Relaxed structures from a DFT study of these cases:
- a 2-atom Al cluster on bare RuO2(110)
- a single Al adatom on bare RuO2(110)
- a 3-atom Al cluster on bare RuO2(110)
- a 4-atom Al cluster on bare RuO2(110)
- a 5-atom Al cluster on bare RuO2(110)
- a 6-atom Al cluster on bare RuO2(110)

They can include metastable forms and reference structures, such as a clean host or a free molecule. Learned potentials proposed many of the starting structures, and made any amorphous part.

A slab (Al6O72Ru36), relaxed in PBEsol with the first 36 atoms held:
114
Lattice="11.253 0 0 -4.1649 10.4539 0 0 0 27.3" pbc="T T F"
O 0 0 2
O 8.684 1.742 2
O 6.114 3.484 2
O 3.544 5.227 2
O 0.975 6.969 2
O -1.595 8.711 2
O 2.367 0.725 3.229
Ru 4.342 0.871 3.229
Ru 9.968 0.871 3.229
O 6.316 1.017 3.229
O -0.202 2.467 3.229
Ru 1.772 2.613 3.229
Ru 7.399 2.613 3.229
O 3.747 2.759 3.229
O 8.481 4.21 3.229
Ru -0.797 4.356 3.229
Ru 4.829 4.356 3.229
O 1.177 4.502 3.229
O 5.912 5.952 3.229
Ru 2.259 6.098 3.229
Ru 7.886 6.098 3.229
O -1.393 6.244 3.229
O 3.342 7.694 3.229
Ru -0.31 7.84 3.229
Ru 5.316 7.84 3.229
O 7.291 7.986 3.229
O 0.772 9.437 3.229
Ru -2.88 9.582 3.229
Ru 2.747 9.582 3.229
O 4.721 9.728 3.229
O 0 0 4.457
O 8.684 1.742 4.457
O 6.114 3.484 4.457
O 3.544 5.227 4.457
O 0.975 6.969 4.457
O -1.595 8.711 4.457
O 4.358 0.863 5.114
O 1.776 2.614 5.107
O -0.796 4.358 5.107
O 7.886 6.101 5.107
O 5.303 7.853 5.114
O 2.748 9.585 5.126
Ru 3.072 1.735 6.317
Ru 0.489 3.487 6.315
Ru -2.08 5.229 6.315
Ru 6.589 6.981 6.317
Ru 0.001 0.001 6.39
Ru 5.631 0 6.361
O 1.974 0.139 6.365
O 6.719 1.605 6.386
Ru 8.685 1.744 6.388
O -0.597 1.881 6.368
O 4.149 3.346 6.368
Ru 6.114 3.486 6.39
O 8.082 3.625 6.368
O 1.579 5.091 6.371
Ru 3.547 5.23 6.39
O 5.513 5.37 6.365
O -0.994 6.835 6.371
Ru 0.977 6.973 6.388
O 2.943 7.111 6.383
O 7.687 8.577 6.368
Ru -1.593 8.715 6.39
Ru 4.03 8.716 6.361
O 0.378 8.85 6.383
O 5.119 10.32 6.386
O 4.349 0.87 7.542
O 1.771 2.618 7.516
O -0.796 4.358 7.539
O 7.89 6.099 7.516
O 5.312 7.846 7.542
O 2.748 9.585 7.589
O 8.709 1.779 8.316
O 6.106 3.488 8.318
O 3.56 5.234 8.318
O 0.957 6.944 8.316
O -1.594 8.729 8.318
O -4.158 10.447 8.318
Ru 1.75 2.637 9.383
Ru -0.793 4.362 9.43
Ru 7.917 6.086 9.383
Ru 4.24 0.949 9.535
Ru 10.012 0.922 9.515
O -0.195 2.503 9.534
Ru 7.429 2.672 9.515
O 8.511 4.23 9.534
Ru 4.833 4.362 9.543
O 1.155 4.494 9.533
Ru 2.237 6.051 9.515
O -1.391 6.221 9.532
Ru -0.345 7.802 9.515
Ru 5.427 7.774 9.535
Ru -2.875 9.589 9.543
O 2.289 0.769 9.56
O 6.293 1.049 9.604
O 3.685 2.829 9.558
O 5.982 5.895 9.559
O 3.374 7.675 9.605
O 7.378 7.955 9.558
O 0.742 9.459 9.605
Ru 2.751 9.589 9.577
O 4.76 9.719 9.605
O 8.687 1.747 10.802
O 6.014 3.388 10.849
O 3.653 5.336 10.85
O 0.981 6.978 10.802
O -1.533 8.852 10.85
O 7.035 10.325 10.849
Al 5.688 1.725 11.395
Al 3.98 6.999 11.395
Al 5.611 9.407 11.395
Al -0.11 9.771 11.396
Al 7.909 0.599 11.927
Al 1.76 8.128 11.924

A slab (Al6O72Ru36, net moment 3.7 μB), relaxed in PBEsol with the first 36 atoms held:
114
Lattice="11.253 0 0 -4.1649 10.4539 0 0 0 27.3" pbc="T T F"
O 0 0 2
O 8.684 1.742 2
O 6.114 3.484 2
O 3.544 5.227 2
O 0.975 6.969 2
O -1.595 8.711 2
O 2.367 0.725 3.229
Ru 4.342 0.871 3.229
Ru 9.968 0.871 3.229
O 6.316 1.017 3.229
O -0.202 2.467 3.229
Ru 1.772 2.613 3.229
Ru 7.399 2.613 3.229
O 3.747 2.759 3.229
O 8.481 4.21 3.229
Ru -0.797 4.356 3.229
Ru 4.829 4.356 3.229
O 1.177 4.502 3.229
O 5.912 5.952 3.229
Ru 2.259 6.098 3.229
Ru 7.886 6.098 3.229
O -1.393 6.244 3.229
O 3.342 7.694 3.229
Ru -0.31 7.84 3.229
Ru 5.316 7.84 3.229
O 7.291 7.986 3.229
O 0.772 9.437 3.229
Ru -2.88 9.582 3.229
Ru 2.747 9.582 3.229
O 4.721 9.728 3.229
O 0 0 4.457
O 8.684 1.742 4.457
O 6.114 3.484 4.457
O 3.544 5.227 4.457
O 0.975 6.969 4.457
O -1.595 8.711 4.457
O 4.34 0.857 5.115
O 1.759 2.595 5.109
O -0.818 4.334 5.113
O 7.865 6.08 5.118
O 5.311 7.832 5.125
O 2.751 9.574 5.117
Ru 3.054 1.722 6.321
Ru 0.474 3.468 6.321
O 1.566 5.066 6.33
Ru 9.153 5.214 6.331
O -1.01 6.812 6.317
Ru 0.966 6.953 6.339
Ru 6.586 6.964 6.346
O 7.683 8.554 6.349
Ru 1.475 10.441 6.339
O 1.97 0.117 6.389
O 6.706 1.597 6.378
Ru 8.675 1.73 6.391
O -0.604 1.856 6.395
O 4.128 3.331 6.365
Ru 6.088 3.476 6.419
O 8.059 3.612 6.407
Ru 3.529 5.212 6.4
O 5.494 5.359 6.41
O 2.933 7.096 6.395
Ru -1.599 8.689 6.371
Ru 4.027 8.709 6.358
O 0.375 8.831 6.378
O 5.117 10.305 6.377
Ru 7.088 10.428 6.402
O 4.346 0.856 7.53
O 1.753 2.603 7.535
O -0.81 4.343 7.544
O 7.88 6.089 7.565
O 5.327 7.855 7.578
O 2.749 9.576 7.563
O 0.848 6.782 8.214
O 8.675 1.705 8.315
O -1.658 8.598 8.299
O 7.104 10.332 8.348
O 6.004 3.447 8.384
O 3.481 5.137 8.357
Ru 1.684 2.571 9.411
Ru -0.883 4.264 9.432
Ru 2.104 5.978 9.45
Ru 7.81 5.983 9.442
Ru -0.397 7.644 9.41
O 2.282 0.708 9.511
Ru 4.177 0.843 9.464
Ru 10.001 0.84 9.495
O 6.22 0.976 9.538
O -0.25 2.417 9.482
Ru 7.362 2.585 9.519
O 8.413 4.151 9.495
O 3.219 7.617 9.458
Ru 5.211 7.646 9.521
O 0.66 9.349 9.45
Ru 2.636 9.52 9.547
O 3.617 2.717 9.638
Ru 4.721 4.304 9.636
O 1.065 4.406 9.605
O 5.861 5.836 9.596
O -1.489 6.107 9.587
Ru -2.802 9.524 9.559
O 4.675 9.666 9.716
O 7.336 7.871 9.981
O 8.651 1.624 10.809
O 5.954 3.203 10.897
O 3.428 5.602 10.944
O -1.354 8.745 10.878
O 7.096 10.359 10.871
O 1.092 7.241 11.075
Al 5.776 1.463 11.329
Al 2.934 7.361 11.332
Al 6.37 8.804 11.273
Al 0.392 9 11.307
Al 4.083 10.446 11.382
Al 2.235 9.771 12.935

A slab (Al6O72Ru36, net moment 4.1 μB), relaxed in PBEsol with the first 36 atoms held:
114
Lattice="11.253 0 0 -4.1649 10.4539 0 0 0 27.3" pbc="T T F"
O 0 0 2
O 8.684 1.742 2
O 6.114 3.484 2
O 3.544 5.227 2
O 0.975 6.969 2
O -1.595 8.711 2
O 2.367 0.725 3.229
Ru 4.342 0.871 3.229
Ru 9.968 0.871 3.229
O 6.316 1.017 3.229
O -0.202 2.467 3.229
Ru 1.772 2.613 3.229
Ru 7.399 2.613 3.229
O 3.747 2.759 3.229
O 8.481 4.21 3.229
Ru -0.797 4.356 3.229
Ru 4.829 4.356 3.229
O 1.177 4.502 3.229
O 5.912 5.952 3.229
Ru 2.259 6.098 3.229
Ru 7.886 6.098 3.229
O -1.393 6.244 3.229
O 3.342 7.694 3.229
Ru -0.31 7.84 3.229
Ru 5.316 7.84 3.229
O 7.291 7.986 3.229
O 0.772 9.437 3.229
Ru -2.88 9.582 3.229
Ru 2.747 9.582 3.229
O 4.721 9.728 3.229
O 0 0 4.457
O 8.684 1.742 4.457
O 6.114 3.484 4.457
O 3.544 5.227 4.457
O 0.975 6.969 4.457
O -1.595 8.711 4.457
O 4.348 0.9 5.092
O 1.761 2.614 5.109
O -0.83 4.359 5.106
O 7.876 6.099 5.113
O 5.333 7.833 5.111
O 2.77 9.575 5.09
Ru 5.624 0.004 6.279
Ru 3.083 1.74 6.344
Ru 0.457 3.505 6.301
O 1.561 5.086 6.333
Ru 9.147 5.215 6.333
O -1 6.808 6.35
Ru 6.6 6.971 6.336
Ru 4.048 8.714 6.314
O 0.388 8.84 6.338
Ru 0.009 0.014 6.385
O 1.985 0.112 6.352
O 6.723 1.603 6.361
Ru 8.693 1.734 6.45
O -0.599 1.894 6.363
O 4.141 3.363 6.379
Ru 6.107 3.478 6.361
O 8.075 3.607 6.405
Ru 3.529 5.238 6.4
O 5.499 5.363 6.392
Ru 0.977 6.959 6.386
O 2.943 7.123 6.37
O 7.689 8.587 6.407
Ru -1.583 8.684 6.371
O 5.149 10.311 6.409
O 4.378 0.787 7.483
O 1.727 2.704 7.502
O 2.767 9.672 7.451
O -0.831 4.377 7.578
O 7.859 6.077 7.552
O 5.328 7.826 7.562
O 6.138 3.378 8.31
O 0.928 6.874 8.302
O -1.526 8.588 8.298
O 0.241 0.336 8.437
O 3.355 5.313 8.386
O 8.773 1.669 8.454
Ru 2.027 1.248 8.72
O 3.633 2.428 9.35
Ru 4.743 4.288 9.263
Ru 3.134 9.438 9.258
Ru 7.757 6.084 9.437
Ru 7.345 2.599 9.507
Ru -0.934 4.391 9.46
O 5.776 5.878 9.536
Ru -0.364 7.681 9.548
Ru 5.307 7.814 9.466
Ru 4.118 0.438 9.614
O 8.356 4.201 9.562
Ru 2.173 6.117 9.644
O -1.56 6.215 9.579
O 7.252 7.957 9.597
Ru -2.585 9.519 9.583
O 4.985 9.699 9.6
O 6.263 0.859 9.668
O 0.955 9.155 9.655
Ru 10.018 0.908 9.776
O 1.03 4.59 9.768
O -0.435 2.651 10.176
Al 1.326 2.937 10.287
O 3.357 7.675 10.357
O 0.346 0.182 11.023
O 8.397 1.501 11.016
Al 4.121 2.669 11.115
O 0.918 6.966 11.128
Al 1.838 8.442 11.134
Al 6.776 0.937 11.413
Al 1.96 0.607 11.626
O 2.349 2.483 11.685
Al 4.439 0.214 12.242
O 5.332 1.829 12.208
O 1.895 9.836 12.247
O 2.91 0.01 12.96

A slab (Al6O72Ru36, net moment 8.3 μB), relaxed in r2SCAN+rVV10 with the first 36 atoms held:
114
Lattice="11.253 0 0 -4.1649 10.4539 0 0 0 27.3" pbc="T T F"
O 0 0 2
O 8.684 1.742 2
O 6.114 3.484 2
O 3.544 5.227 2
O 0.975 6.969 2
O -1.595 8.711 2
O 2.367 0.725 3.229
Ru 4.342 0.871 3.229
Ru 9.968 0.871 3.229
O 6.316 1.017 3.229
O -0.202 2.467 3.229
Ru 1.772 2.613 3.229
Ru 7.399 2.613 3.229
O 3.747 2.759 3.229
O 8.481 4.21 3.229
Ru -0.797 4.356 3.229
Ru 4.829 4.356 3.229
O 1.177 4.502 3.229
O 5.912 5.952 3.229
Ru 2.259 6.098 3.229
Ru 7.886 6.098 3.229
O -1.393 6.244 3.229
O 3.342 7.694 3.229
Ru -0.31 7.84 3.229
Ru 5.316 7.84 3.229
O 7.291 7.986 3.229
O 0.772 9.437 3.229
Ru -2.88 9.582 3.229
Ru 2.747 9.582 3.229
O 4.721 9.728 3.229
O 0 0 4.457
O 8.684 1.742 4.457
O 6.114 3.484 4.457
O 3.544 5.227 4.457
O 0.975 6.969 4.457
O -1.595 8.711 4.457
O 4.352 0.864 5.109
O 1.78 2.608 5.101
O -0.797 4.356 5.1
O 7.878 6.103 5.101
O 5.306 7.847 5.109
O 2.747 9.582 5.115
Ru 3.079 1.727 6.339
Ru 0.492 3.482 6.321
Ru 9.167 5.23 6.321
Ru 6.579 6.984 6.339
Ru 5.617 0.006 6.363
O 1.979 0.144 6.384
O 6.711 1.596 6.391
Ru 8.684 1.742 6.399
O -0.593 1.887 6.378
O 4.142 3.335 6.384
Ru 6.112 3.484 6.412
O 8.087 3.632 6.378
O 1.571 5.079 6.378
Ru 3.546 5.227 6.412
O 5.516 5.376 6.384
O -1.002 6.824 6.378
Ru 0.975 6.969 6.399
O 2.947 7.115 6.391
O 7.68 8.567 6.384
Ru -1.595 8.713 6.412
Ru 4.041 8.705 6.363
O 0.38 8.855 6.391
O 5.113 10.31 6.391
Ru -4.164 10.452 6.412
O 1.774 2.612 7.545
O 7.884 6.099 7.545
O 4.355 0.862 7.596
O -0.797 4.356 7.561
O 5.303 7.849 7.596
O 2.746 9.582 7.598
O 8.701 1.768 8.33
O 6.109 3.476 8.347
O 3.55 5.235 8.347
O 0.957 6.944 8.33
O -1.589 8.72 8.347
O 7.083 10.445 8.347
Ru 1.762 2.62 9.401
Ru -0.797 4.356 9.427
Ru 7.896 6.091 9.401
Ru 2.747 9.582 9.48
O 2.293 0.756 9.604
Ru 4.252 0.932 9.626
Ru 10.014 0.938 9.558
O -0.188 2.493 9.568
Ru 7.444 2.681 9.558
O 3.69 2.817 9.604
O 8.5 4.233 9.567
Ru 4.829 4.356 9.597
O 1.159 4.479 9.568
O 5.968 5.894 9.604
Ru 2.214 6.031 9.558
O -1.407 6.218 9.568
Ru -0.356 7.773 9.558
Ru 5.406 7.78 9.626
O 7.365 7.955 9.604
Ru -2.88 9.583 9.597
O 6.32 1.036 9.72
O 3.339 7.676 9.72
O 0.756 9.427 9.72
O 4.737 9.739 9.72
O 8.733 1.815 10.899
O 6.028 3.368 10.918
O 3.63 5.343 10.918
O 0.926 6.896 10.899
O -1.519 8.834 10.918
O 7.012 10.331 10.918
Al 5.716 1.711 11.458
Al 3.943 7 11.458
Al 5.588 9.428 11.458
Al -0.095 9.738 11.458
Al 8.045 0.8 12.157
Al 1.614 7.911 12.158

A slab (Al6O72Ru36, net moment 4.4 μB), relaxed in RPBE with the first 36 atoms held:
114
Lattice="11.253 0 0 -4.1649 10.4539 0 0 0 27.3" pbc="T T F"
O 0 0 2
O 8.684 1.742 2
O 6.114 3.484 2
O 3.544 5.227 2
O 0.975 6.969 2
O -1.595 8.711 2
O 2.367 0.725 3.229
Ru 4.342 0.871 3.229
Ru 9.968 0.871 3.229
O 6.316 1.017 3.229
O -0.202 2.467 3.229
Ru 1.772 2.613 3.229
Ru 7.399 2.613 3.229
O 3.747 2.759 3.229
O 8.481 4.21 3.229
Ru -0.797 4.356 3.229
Ru 4.829 4.356 3.229
O 1.177 4.502 3.229
O 5.912 5.952 3.229
Ru 2.259 6.098 3.229
Ru 7.886 6.098 3.229
O -1.393 6.244 3.229
O 3.342 7.694 3.229
Ru -0.31 7.84 3.229
Ru 5.316 7.84 3.229
O 7.291 7.986 3.229
O 0.772 9.437 3.229
Ru -2.88 9.582 3.229
Ru 2.747 9.582 3.229
O 4.721 9.728 3.229
O 0 0 4.457
O 8.684 1.742 4.457
O 6.114 3.484 4.457
O 3.544 5.227 4.457
O 0.975 6.969 4.457
O -1.595 8.711 4.457
O 1.775 2.612 5.145
O -0.797 4.356 5.144
O 7.884 6.1 5.145
O 4.355 0.863 5.152
O 5.304 7.849 5.152
O 2.747 9.583 5.165
Ru 5.624 0.002 6.438
O 1.975 0.141 6.436
Ru 3.077 1.729 6.399
O -0.597 1.882 6.439
O 4.145 3.341 6.437
Ru 0.488 3.485 6.39
O 8.084 3.626 6.439
O 1.575 5.086 6.439
Ru -2.082 5.227 6.39
O 5.514 5.371 6.436
O -0.997 6.83 6.439
Ru 6.582 6.983 6.399
O 7.684 8.571 6.437
Ru 4.035 8.71 6.438
O 6.713 1.6 6.453
Ru 8.683 1.741 6.457
Ru 6.113 3.484 6.46
Ru 3.546 5.228 6.46
Ru 0.976 6.971 6.457
O 2.946 7.112 6.452
Ru -1.594 8.714 6.46
O 0.378 8.853 6.452
O 5.116 10.313 6.453
Ru -4.165 10.452 6.46
O 1.774 2.613 7.635
O 7.885 6.099 7.634
O 4.343 0.871 7.674
O -0.797 4.356 7.66
O 5.316 7.841 7.674
O 2.747 9.583 7.706
O 8.699 1.765 8.433
O 6.103 3.479 8.434
O 3.557 5.235 8.434
O 0.961 6.949 8.433
O -1.592 8.727 8.434
O 7.087 10.441 8.434
Ru 1.755 2.627 9.528
Ru 7.905 6.087 9.528
Ru -0.796 4.357 9.585
O 2.288 0.758 9.742
Ru 10.007 0.913 9.679
O -0.195 2.493 9.695
Ru 7.424 2.665 9.679
O 3.689 2.825 9.741
O 8.502 4.226 9.695
Ru 4.83 4.357 9.713
O 1.159 4.488 9.694
O 5.971 5.89 9.742
Ru 2.237 6.05 9.679
O -1.398 6.222 9.694
Ru -0.347 7.802 9.679
O 7.373 7.957 9.741
Ru -2.879 9.584 9.713
Ru 2.748 9.585 9.683
Ru 4.249 0.937 9.754
O 6.303 1.038 9.816
O 3.357 7.677 9.816
Ru 5.411 7.779 9.753
O 0.75 9.445 9.816
O 4.745 9.725 9.816
O 8.709 1.78 11.04
O 0.952 6.935 11.04
O 6.018 3.387 11.089
O 3.642 5.328 11.089
O -1.538 8.84 11.089
O 7.033 10.329 11.088
Al 5.696 1.72 11.656
Al 3.965 6.995 11.656
Al 5.604 9.412 11.656
Al -0.109 9.757 11.657
Al 7.997 0.73 12.306
Al 1.664 7.986 12.304

A slab (Al6O72Ru36, net moment 8.3 μB), relaxed in r2SCAN+rVV10 with the first 36 atoms held:
114
Lattice="11.253 0 0 -4.1649 10.4539 0 0 0 27.3" pbc="T T F"
O 0 0 2
O 8.684 1.742 2
O 6.114 3.484 2
O 3.544 5.227 2
O 0.975 6.969 2
O -1.595 8.711 2
O 2.367 0.725 3.229
Ru 4.342 0.871 3.229
Ru 9.968 0.871 3.229
O 6.316 1.017 3.229
O -0.202 2.467 3.229
Ru 1.772 2.613 3.229
Ru 7.399 2.613 3.229
O 3.747 2.759 3.229
O 8.481 4.21 3.229
Ru -0.797 4.356 3.229
Ru 4.829 4.356 3.229
O 1.177 4.502 3.229
O 5.912 5.952 3.229
Ru 2.259 6.098 3.229
Ru 7.886 6.098 3.229
O -1.393 6.244 3.229
O 3.342 7.694 3.229
Ru -0.31 7.84 3.229
Ru 5.316 7.84 3.229
O 7.291 7.986 3.229
O 0.772 9.437 3.229
Ru -2.88 9.582 3.229
Ru 2.747 9.582 3.229
O 4.721 9.728 3.229
O 0 0 4.457
O 8.684 1.742 4.457
O 6.114 3.484 4.457
O 3.544 5.227 4.457
O 0.975 6.969 4.457
O -1.595 8.711 4.457
O 4.347 0.861 5.11
O 1.766 2.595 5.105
O -0.819 4.335 5.108
O 7.857 6.083 5.114
O 5.307 7.835 5.122
O 2.753 9.57 5.115
Ru 3.062 1.723 6.334
Ru 0.476 3.467 6.332
O 1.56 5.06 6.349
Ru 9.15 5.215 6.341
O -1.016 6.806 6.333
O 1.98 0.127 6.394
O 6.705 1.594 6.39
Ru 8.678 1.73 6.402
O -0.594 1.864 6.402
O 4.123 3.329 6.381
Ru 6.088 3.481 6.433
O 8.066 3.622 6.418
Ru 3.528 5.214 6.419
O 5.496 5.371 6.424
Ru 0.965 6.955 6.352
Ru 6.577 6.972 6.364
O 2.94 7.105 6.408
O 7.679 8.546 6.358
Ru -1.599 8.69 6.38
Ru 4.026 8.71 6.383
O 0.379 8.843 6.383
O 5.115 10.297 6.388
Ru 1.482 10.441 6.354
Ru 7.092 10.428 6.409
O 4.373 0.867 7.562
O 1.756 2.602 7.566
O -0.816 4.339 7.576
O 7.871 6.091 7.595
O 5.322 7.858 7.633
O 2.748 9.582 7.6
O 0.872 6.83 8.228
O 8.687 1.716 8.329
O -1.655 8.623 8.31
O 6.02 3.469 8.407
O 3.494 5.168 8.39
O 7.108 10.34 8.355
Ru 1.691 2.595 9.427
Ru -0.873 4.288 9.445
Ru -0.398 7.668 9.443
Ru 4.173 0.871 9.473
Ru 10.01 0.855 9.53
Ru 2.116 6 9.495
Ru 7.815 6.001 9.458
O 0.639 9.376 9.524
O 2.277 0.729 9.567
O 6.229 1 9.566
O -0.248 2.433 9.552
Ru 7.378 2.602 9.555
O 8.42 4.164 9.574
O 1.079 4.436 9.627
O -1.478 6.133 9.605
O 3.217 7.655 9.575
Ru 5.223 7.694 9.592
Ru -2.801 9.547 9.586
Ru 2.627 9.544 9.588
O 3.623 2.751 9.67
Ru 4.739 4.32 9.684
O 5.857 5.867 9.661
O 4.676 9.695 9.773
O 7.359 7.891 9.976
O 8.656 1.617 10.874
O -1.358 8.752 10.943
O 5.975 3.177 10.974
O 3.408 5.627 11.033
O 7.069 10.344 10.951
O 1.059 7.231 11.111
Al 5.789 1.442 11.343
Al 2.871 7.336 11.424
Al 6.495 8.745 11.356
Al 0.382 8.972 11.363
Al 4.108 10.44 11.406
Al 2.265 9.758 12.928

A slab (Al6O72Ru36, net moment 4.8 μB), relaxed in RPBE with the first 36 atoms held:
114
Lattice="11.253 0 0 -4.1649 10.4539 0 0 0 27.3" pbc="T T F"
O 0 0 2
O 8.684 1.742 2
O 6.114 3.484 2
O 3.544 5.227 2
O 0.975 6.969 2
O -1.595 8.711 2
O 2.367 0.725 3.229
Ru 4.342 0.871 3.229
Ru 9.968 0.871 3.229
O 6.316 1.017 3.229
O -0.202 2.467 3.229
Ru 1.772 2.613 3.229
Ru 7.399 2.613 3.229
O 3.747 2.759 3.229
O 8.481 4.21 3.229
Ru -0.797 4.356 3.229
Ru 4.829 4.356 3.229
O 1.177 4.502 3.229
O 5.912 5.952 3.229
Ru 2.259 6.098 3.229
Ru 7.886 6.098 3.229
O -1.393 6.244 3.229
O 3.342 7.694 3.229
Ru -0.31 7.84 3.229
Ru 5.316 7.84 3.229
O 7.291 7.986 3.229
O 0.772 9.437 3.229
Ru -2.88 9.582 3.229
Ru 2.747 9.582 3.229
O 4.721 9.728 3.229
O 0 0 4.457
O 8.684 1.742 4.457
O 6.114 3.484 4.457
O 3.544 5.227 4.457
O 0.975 6.969 4.457
O -1.595 8.711 4.457
O 1.762 2.596 5.147
O 4.345 0.861 5.157
O -0.818 4.335 5.152
O 7.864 6.083 5.157
O 5.31 7.836 5.168
O 2.754 9.576 5.159
Ru 3.06 1.725 6.401
O 4.128 3.333 6.439
Ru 0.477 3.472 6.399
O 1.567 5.067 6.397
Ru 9.155 5.219 6.411
O -1.008 6.813 6.383
Ru 0.969 6.956 6.394
Ru 6.584 6.97 6.429
O 7.684 8.553 6.415
Ru -1.596 8.693 6.429
O 0.379 8.84 6.438
O 5.116 10.306 6.448
Ru 1.48 10.442 6.427
O 1.974 0.125 6.455
O 6.706 1.597 6.453
Ru 8.678 1.734 6.462
O -0.599 1.863 6.466
Ru 6.091 3.48 6.491
O 8.065 3.619 6.481
Ru 3.533 5.217 6.466
O 5.5 5.366 6.481
O 2.941 7.104 6.459
Ru 4.027 8.714 6.452
Ru 7.09 10.43 6.468
O 4.35 0.859 7.657
O 1.76 2.614 7.655
O -0.803 4.356 7.666
O 7.884 6.103 7.693
O 5.337 7.868 7.714
O 2.755 9.582 7.701
O 0.882 6.827 8.316
O 8.678 1.71 8.43
O -1.642 8.614 8.408
O 6.021 3.458 8.507
O 3.496 5.169 8.476
O 7.097 10.331 8.461
Ru 4.193 0.862 9.638
O -0.247 2.436 9.64
Ru 1.695 2.59 9.563
Ru -0.866 4.295 9.588
Ru 2.121 6.02 9.611
Ru 7.823 6.023 9.603
Ru -0.361 7.679 9.568
O 2.288 0.718 9.656
Ru 10.014 0.852 9.658
O 6.234 1.006 9.749
Ru 7.38 2.609 9.687
O 8.424 4.185 9.664
O 3.25 7.646 9.693
Ru 5.246 7.68 9.709
O 0.683 9.376 9.67
Ru -2.793 9.53 9.716
O 3.632 2.743 9.816
Ru 4.734 4.325 9.801
O 1.087 4.439 9.781
O 5.876 5.856 9.779
O -1.462 6.145 9.76
Ru 2.663 9.547 9.753
O 4.697 9.694 9.94
O 7.376 7.886 10.277
O 8.682 1.648 11.05
O 5.983 3.234 11.142
O -1.347 8.756 11.122
O -4.123 10.396 11.108
O 3.413 5.613 11.218
O 1.077 7.261 11.376
Al 5.802 1.489 11.576
Al 2.91 7.344 11.605
Al 6.412 8.838 11.565
Al 0.387 9.006 11.576
Al 8.275 0.015 11.66
Al 2.231 9.824 13.257
